DFT results

Mg-doped (10^15.7 cm⁻³) cubic GaN alloyed with 30% cubic AlN, grown at 960 °C under 10^−1 bar of hydrogen with an anion share of 1 and then annealed at 800 °C
functional: VASP (PBEsol with hybrid band edges)
remark: hydrogen from H2 or its compound with the anion, whichever gives it the lower chemical potential
acceptor ionisation energy: 0.222 eV

Nd2TeS2 in No. 164, P substitutional on S (P_S)
functional: r2SCAN+rVV10, against HSE06's band edges
remark: 4f levels left out
trap depth of the deepest defect level, relative to the nearest band edge: 0.76 eV
position of the defect's donor level below E_CBM: 1.61 eV
depth of the impurity acceptor level above the top of the valence band: 0.76 eV

Si–Si dimer with HCC– on the left atom and –OH on the right under −1% applied strain
functional: VASP (PBE, initial state)
O 1s BE shift: -0.25 eV
2p core-level shift (CLS) of the left silicon atom: 0.28 eV

BaCu2S2 in I4/mmm, (110) surface
functional: r2SCAN+rVV10
surface energy: 0.77 J m⁻²